Computed values

| formula | space group | case | method | remark | result |
|---|---|---|---|---|---|
| SiGe | Cm | Ga substituting for Si (site 2 of 4), 1 in 16 | LDA | doubtful: it includes the strain energy of another functional's geometry | energy of substitution 0.38 eV |
| tetragonal CsAuCl$_3$ perovskite | I4/mmm, no. 139 | - | PBE | - | formation energy -1.10 eV per atom |